pristine (010) facet of Pnma NiSi (smallest lattice constant b), Cl atom (bonded to Si) of intact adsorbed SiHCl3, coverage 0.89 per nm² | r2SCAN on r2SCAN+rVV10 geometries (remark: the thin slab distorts; the surface is metastable, as it has a lower form; at best metastable, as a reacted form is lower) | ground-state Bader charge of Cl: -0.72 e | q_Bader(Cl) with the core hole (hole charge included): -0.05 e | Bader electron gain ΔN of the adsorbate in response to core ionization (overestimates the transferred charge): 0.71
bare Rh(111) surface, Cl atom (in Cl3Hf; bonded to Hf, and to Rh of the surface; one of 2 alike) of the adsorbed product of the step HfCl4 → HfCl3* + Cl*, coverage 1.01 per nm² | r2SCAN on r2SCAN+rVV10 geometries (remark: the product may have lower forms) | ground-state Bader charge of Cl: -0.56 e | q_Bader(Cl) with the core hole (hole charge included): -0.02 e | Bader electron gain ΔN of the adsorbate in response to core ionization (overestimates the transferred charge): 0.61
corundum (Al₂O₃), chlorine–chlorine defect pair (Cl_O–Cl_O), charge 0, atom: Cl with 3 Al at 2.12 to 2.30 Å, 1 Cl at 2.66 Å and 4 O at 2.67 to 2.72 Å, part of the defect | r2SCAN (remark: leaves out electrons in basins with no nucleus) | ground-state Bader charge of Cl: -0.87 e
amorphous HfO₂ with 6.7 OH groups/nm², Cl atom (in Cl3Si; bonded to Si; one of 3 alike) of reacted SiCl4 (split into Cl3Si (on O) and Cl (on Hf)), coverage 0.84 per nm² | r2SCAN on r2SCAN+rVV10 geometries (remark: one small patch, and a learned potential made the glass; other products may be lower) | ground-state Bader charge of Cl: -0.76 e | q_Bader(Cl) with the core hole (hole charge included): 0.03 e | Bader electron gain ΔN of the adsorbate in response to core ionization (overestimates the transferred charge): 0.13 | peak-to-peak variation of the initial-state chlorine 2p3/2 shift among like atoms: 0.11 eV
half-monolayer (2×1) phase of O in triply coordinated sites on Mo(110), Cl atom (bonded to 3 Mo of the surface) of reacted TaCl5 (split into Cl4Ta (on Mo and O) and Cl (on Mo)), coverage 0.89 per nm² | r2SCAN on r2SCAN+rVV10 geometries (remark: other products may be lower) | ground-state Bader charge of Cl: -0.53 e | q_Bader(Cl) with the core hole (hole charge included): -0.03 e | Bader electron gain ΔN of the adsorbate in response to core ionization (overestimates the transferred charge): 0.56
bare W(110) surface, Cl atom (bonded to 3 W of the surface) of reacted HCl (split into Cl (on W) and H (on W)), coverage 0.88 per nm² | r2SCAN on r2SCAN+rVV10 geometries (remark: other products may be lower) | ground-state Bader charge of Cl: -0.63 e | q_Bader(Cl) with the core hole (hole charge included): -0.12 e | Bader electron gain ΔN of the adsorbate in response to core ionization (overestimates the transferred charge): 0.49
clean (110)-oriented NiAl surface, Cl atom (bonded to W) of intact adsorbed WCl5, coverage 1.08 per nm² | r2SCAN on r2SCAN+rVV10 geometries (remark: a charge-transfer final state, so the main line may lie higher; may include a change of magnetic state) | q_Bader(Cl) with the core hole (hole charge included): 0.02 e | Bader electron gain ΔN of the adsorbate in response to core ionization (overestimates the transferred charge): 0.86
OH-terminated α-cristobalite SiO₂(101) bearing 4.9 single Si–OH groups per square nanometer, Cl atom (in CH3Cl2HfO; bonded to Hf; Cl-Hf 2.34 Å) of the adsorbed product of the step O-HfCl3* + MeOH → O-HfCl2(OMe)* + HCl (earlier: HfCl4 binds at O-H and loses Cl as HCl), coverage 0.61 per nm² | r2SCAN on r2SCAN+rVV10 geometries (remark: the product may have lower forms) | ground-state Bader charge of Cl: -0.63 e | q_Bader(Cl) with the core hole (hole charge included): 0.10 e | Bader electron gain ΔN of the adsorbate in response to core ionization (overestimates the transferred charge): 0.14
clean (110)-oriented RuAl surface, Cl atom (in Cl3Nb; bonded to Nb; Cl-Nb 2.33 Å) of reacted NbCl5 (split into Cl3Nb (on Al and Ru) and 2 × Cl (on Al and Ru)), coverage 1.00 per nm² | r2SCAN on r2SCAN+rVV10 geometries (remark: other products may be lower) | ground-state Bader charge of Cl: -0.58 e | q_Bader(Cl) with the core hole (hole charge included): -0.01 e | Bader electron gain ΔN of the adsorbate in response to core ionization (overestimates the transferred charge): 0.71
clean (100) surface of silicon with p(2×2) ordering of buckled dimers, Cl atom (bonded to Si of the surface; one of 2 alike) of reacted Cl2 (split into 2 × Cl (on Si)), coverage 0.85 per nm² | r2SCAN on r2SCAN+rVV10 geometries (remark: other products may be lower) | ground-state Bader charge of Cl: -0.76 e | q_Bader(Cl) with the core hole (hole charge included): -0.02 e | Bader electron gain ΔN of the adsorbate in response to core ionization (overestimates the transferred charge): 0.25 | peak-to-peak variation of the initial-state chlorine 2p3/2 shift among like atoms: 0.17 eV
clean C54-TiSi₂(001), Cl atom (bonded to Si; Cl-Si 2.09 Å) of intact adsorbed Si2Cl6, coverage 0.64 per nm² | r2SCAN on r2SCAN+rVV10 geometries (remark: the thin slab distorts; the surface is metastable, as it has a lower form; partly dissociated, with a bond stretched by over 18%; at best metastable, as a reacted form is lower; a bond of the surface opens) | ground-state Bader charge of Cl: -0.74 e | q_Bader(Cl) with the core hole (hole charge included): -0.07 e | Bader electron gain ΔN of the adsorbate in response to core ionization (overestimates the transferred charge): 0.71
clean (101̄0)-oriented AlN surface, Cl atom (in BCl2; bonded to B) of reacted BCl3 (split into BCl2 (on Al and N) and Cl (on Al)), coverage 1.08 per nm² | r2SCAN on r2SCAN+rVV10 geometries (remark: other products may be lower) | ground-state Bader charge of Cl: -0.73 e | q_Bader(Cl) with the core hole (hole charge included): -0.01 e | Bader electron gain ΔN of the adsorbate in response to core ionization (overestimates the transferred charge): 0.23
amorphous Si3N4 with 4.3 NH2 and 4.3 NH per nm², Cl atom (bonded to Si; accepting an H bond from N; one of 2 alike) of intact adsorbed SiCl4, coverage 0.86 per nm² | r2SCAN on r2SCAN+rVV10 geometries (remark: one small patch, and a learned potential made the glass; the surface is metastable, as it has a lower form; a bond of the surface opens) | ground-state Bader charge of Cl: -0.75 e | q_Bader(Cl) with the core hole (hole charge included): 0.00 e | Bader electron gain ΔN of the adsorbate in response to core ionization (overestimates the transferred charge): 0.14
Si₀.₅Ge₀.₅(100) surface with OH bound to the Si atom and H to the Ge atom of each dimer, on alternating sides of the row, Cl atom (in Cl2HMoO2; bonded to Mo; accepting an H bond from O; one of 2 alike) of reacted MoO2Cl2 (split into Cl2MoO (on Ge and H) and O (on Ge and Si)), coverage 0.82 per nm² | r2SCAN on r2SCAN+rVV10 geometries (remark: one random arrangement of the alloy; other products may be lower) | ground-state Bader charge of Cl: -0.59 e | q_Bader(Cl) with the core hole (hole charge included): 0.05 e | Bader electron gain ΔN of the adsorbate in response to core ionization (overestimates the transferred charge): 0.33 | peak-to-peak variation of the initial-state chlorine 2p3/2 shift among like atoms: 0.06 eV
clean (100)-oriented MgO surface, Cl atom (bonded to Mg of the surface) of reacted SiMe3Cl (split into C3H9Si (on O) and Cl (on Mg)), coverage 0.71 per nm² | r2SCAN on r2SCAN+rVV10 geometries (remark: other products may be lower) | ground-state Bader charge of Cl: -0.87 e | q_Bader(Cl) with the core hole (hole charge included): -0.01 e | Bader electron gain ΔN of the adsorbate in response to core ionization (overestimates the transferred charge): 0.11
bare amorphous InGaZnO4, Cl atom (bonded to Si, and to Ga of the surface) of intact adsorbed SiHCl3, coverage 0.86 per nm² | r2SCAN on r2SCAN+rVV10 geometries (remark: one small patch, and a learned potential made the glass; partly dissociated, with a bond stretched by over 18%; at best metastable, as a reacted form is lower) | ground-state Bader charge of Cl: -0.72 e | q_Bader(Cl) with the core hole (hole charge included): -0.01 e | Bader electron gain ΔN of the adsorbate in response to core ionization (overestimates the transferred charge): 0.20
bare Ir(111), Cl atom (bonded to B) of intact adsorbed BCl3, coverage 0.98 per nm² | r2SCAN on r2SCAN+rVV10 geometries (remark: at best metastable, as a reacted form is lower) | ground-state Bader charge of Cl: -0.70 e | q_Bader(Cl) with the core hole (hole charge included): -0.02 e | Bader electron gain ΔN of the adsorbate in response to core ionization (overestimates the transferred charge): 0.60
bare bixbyite In2O3(111), Cl atom (in Cl3Hf; bonded to Hf; Cl-Hf 2.37 Å) of the adsorbed product of the step HfCl4 → HfCl3* + Cl*, coverage 0.56 per nm² | r2SCAN on r2SCAN+rVV10 geometries (remark: the product may have lower forms) | ground-state Bader charge of Cl: -0.65 e | q_Bader(Cl) with the core hole (hole charge included): 0.08 e | Bader electron gain ΔN of the adsorbate in response to core ionization (overestimates the transferred charge): 0.22
bare Cu(111) surface, Cl atom (bonded to 3 Cu of the surface) of reacted MoOCl4 (split into Cl3MoO (on Cu) and Cl (on Cu)), coverage 1.14 per nm² | r2SCAN on r2SCAN+rVV10 geometries (remark: other products may be lower) | ground-state Bader charge of Cl: -0.53 e | q_Bader(Cl) with the core hole (hole charge included): -0.02 e | Bader electron gain ΔN of the adsorbate in response to core ionization (overestimates the transferred charge): 0.60
uncovered, distorted (100) face of TaN in its cubic phase, Cl atom (bonded to Ta of the surface) of reacted SiH2Cl2 (split into ClH2Si (on Ta) and Cl (on Ta)), coverage 0.65 per nm² | r2SCAN on r2SCAN+rVV10 geometries (remark: the thin slab distorts; the surface is metastable, as it has a lower form; other products may be lower) | ground-state Bader charge of Cl: -0.67 e | q_Bader(Cl) with the core hole (hole charge included): -0.01 e | Bader electron gain ΔN of the adsorbate in response to core ionization (overestimates the transferred charge): 0.41